Computed values

Crystal	Symmetry	Functional	Remark	Formation energy [eV atom⁻¹]	experiment
rhombohedral Pb4SnSSe4	R3m	revTPSS	doubtful: it includes the strain energy of another functional's geometry	-0.55	-
chalcopyrite zinc germanium diphosphide	I-42d	hybrid DFT (HSE06)	-	-0.27	formation enthalpy -96.7 kJ/mol, or -0.251 eV/atom
KAcCl4	P4/mmm	DFT-PBEsol	-	-2.39	-
BeCdSn2As4	I-4	hybrid DFT (HSE06)	-	-0.21	-
orthorhombic CuAgIn4Sb2Se4	C222	rSCAN	doubtful: it includes the strain energy of another functional's geometry	-0.40	-
orthorhombic La6Ni4N6SbP3	Amm2	DFT-PBEsol	-	-1.19	-
orthorhombic Na2SnCl4	Cmmm	DFT (LDA)	-	-1.60	-
rhombohedral TiNi3Si8	R-3m	LAK	doubtful: it includes the strain energy of another functional's geometry	-0.17	-
SnN2	Pa-3	DFT (r2SCAN)	-	0.35	-
trigonal Ti8Si2C3N3	P-3m1	DFT (r2SCAN)	-	-1.31	-
hexagonal ordered RhZn2Ge0.5Si0.5	P-6m2	optB88-vdW	doubtful: it includes the strain energy of another functional's geometry	-0.25	-
orthorhombic La5IrGa2	Pbam	r2SCAN+SOC	doubtful: it includes the strain energy of another functional's geometry	-0.62	-
cubic Ti6In2Se	Fm-3m	vdW-DF-cx	doubtful: it includes the strain energy of another functional's geometry	-0.35	-
orthorhombic CrAlSe3	Cmc21	rev-vdW-DF2	-	-0.67	-
tetragonal Fr2MgF4	I4/mmm	r2SCAN+SOC	doubtful: it includes the strain energy of another functional's geometry	-3.28	-
tetragonal Ni7As2Te	I4/mmm	hybrid DFT (HSE06)	doubtful: it includes the strain energy of another functional's geometry	-0.18	-